Computed values

## Y3Te2Se2 in C2/m, no. 12, element: Y
r2SCAN, harmonic results
root-mean-square displacement of Y along one axis at 298 K by r2SCAN: 0.094 Å